Simulation summary

Calculations on N_O in anatase titanium dioxide [I4₁/amd, No. 141] (spin state with total moment 2 μB for defect charge +3 and 1 μB for defect charge +2, metastable form of the defect at charge +2) with DD-r2SCAN (remark: one charge is never the lowest (negative U); one vibration describes it poorly; the host also self-traps holes; such values missed their lab check) yield a PL band width W(0 K) for hole capture by the +2 state of 0.53 eV.

With DD-r2SCAN, we obtain for the B_Si–Pt_Si pair in silicon (spin magnetic moments of 1 and 0 μB in charge states 0 and -1, respectively) (remark: such values missed their lab check) a luminescence band width at 0 K for capture of an electron by the defect with charge 0 of 0.11 eV and a PL band width W(0 K) for hole capture by the -1 state of 0.10 eV.

Calculations on Sb_Si in disilicon dinitride oxide [Cmc2₁, No. 36] (spin magnetic moments of 0 and 1 μB in charge states +1 and 0, respectively) with r2SCAN meta-GGA (remark: such values missed their lab check) yield a luminescence band width at 0 K for capture of an electron by the defect with charge +1 of 0.51 eV and a PL band width W(0 K) for hole capture by the 0 state of 0.57 eV.

Calculations on the B_Si–V_N pair in beta-silicon nitride (N site in a shell of 3 Si, mean radius 1.73 Å, charge states +2 and +1 with net moments of 0 μB and 1 μB respectively) with DD-r2SCAN (remark: one charge is never the lowest (negative U); such values missed their lab check) yield a luminescence band width at 0 K for capture of an electron by the defect with charge +2 of 0.65 eV.

Calculations on the Ta_Hf–Hᵢ pair in HZO [Pc, No. 7] (spin state with total moment 1 μB for defect charge -1 and 0 μB for defect charge -2, metastable form of the defect at charge -1) with r2SCAN meta-GGA (remark: the host also self-traps holes; such values missed their lab check) yield a PL band width W(0 K) for hole capture by the -2 state of 0.46 eV.

With HISS, we obtain for the Ge_Si–Naᵢ pair in α-quartz silica [P3₂21, No. 154] (spin state with total moment 1 μB for defect charge 0 and 0 μB for defect charge -1, metastable form of the defect at charge 0) (remark: it has rearranged away from the named sites; one charge is never the lowest (negative U); such values missed their lab check) a luminescence band width at 0 K for capture of an electron by the defect with charge 0 of 0.67 eV and a PL band width W(0 K) for hole capture by the -1 state of 0.63 eV.

Calculations on the F_N–Ge_Ga pair in gallium nitride (spin magnetic moments of 1 and 0 μB in charge states +2 and +1, respectively) with HISS (remark: one charge is never the lowest (negative U); the pair isn't bound at some charges; such values missed their lab check) yield a luminescence band width at 0 K for capture of an electron by the defect with charge +2 of 0.49 eV and a PL band width W(0 K) for hole capture by the +1 state of 0.48 eV.

Calculations on W_C in diamond (carbon) (spin magnetic moments of 0 and 1 μB in charge states +2 and +1, respectively) with HSE06 hybrid DFT (remark: such values missed their lab check) yield a luminescence band width at 0 K for capture of an electron by the defect with charge +2 of 0.16 eV.

With r2SCAN meta-GGA, we obtain for Sb on N's site in wurtzite AlN [P63mc] (net spin 1 μB at charge +1 and 0 μB at charge 0) (remark: such values missed their lab check) a luminescence band width at 0 K for capture of an electron by the defect with charge +1 of 0.50 eV.

With HISS, we obtain for the Si_C–Hᵢ pair in 4H-silicon carbide (hexagonal C site, spin moment 1 μB in charge state 0 and 0 μB in charge state -1, metastable in charge state -1) (remark: one charge is never the lowest (negative U); such values missed their lab check) a luminescence band width at 0 K for capture of an electron by the defect with charge 0 of 0.52 eV and a PL band width W(0 K) for hole capture by the -1 state of 0.53 eV.

Calculations on Cᵢ in gallium arsenide (spin state with total moment 1 μB for defect charge +1 and 2 μB for defect charge 0, metastable form of the defect at charge +1) with HSE06 hybrid DFT (remark: the spin is unsure; such values missed their lab check) yield a luminescence band width at 0 K for capture of an electron by the defect with charge +1 of 0.14 eV.

With HSE06 hybrid DFT, we obtain for Feᵢ in baddeleyite-type hafnium oxide (spin magnetic moments of 2 and 1 μB in charge states 0 and -1, respectively) (remark: the host also self-traps holes; such values missed their lab check) a PL band width W(0 K) for hole capture by the -1 state of 0.42 eV.

Calculations on V_O in theta-alumina [C2/m, No. 12] (O site with 3 Al ligands, mean bond length 1.79 Å, net spin moment 1 μB when the charge is +1 and 0 μB when it is 0, metastable geometry at charge +1) with r2SCAN meta-GGA (remark: one charge is never the lowest (negative U); such values missed their lab check) yield a luminescence band width at 0 K for capture of an electron by the defect with charge +1 of 0.72 eV.

With HSE06 hybrid DFT, we obtain for F_O in hafnium silicate [I4₁/amd, No. 141] (spin magnetic moments of 1 and 0 μB in charge states 0 and -1, respectively) (remark: one charge is never the lowest (negative U); such values missed their lab check) a PL band width W(0 K) for hole capture by the -1 state of 0.73 eV.

Calculations on Cl_P in gallium phosphide (spin magnetic moments of 0 and 1 μB in charge states +2 and +1, respectively) with HISS (remark: one charge is never the lowest (negative U); such values missed their lab check) yield a luminescence band width at 0 K for capture of an electron by the defect with charge +2 of 0.10 eV and a PL band width W(0 K) for hole capture by the +1 state of 0.11 eV.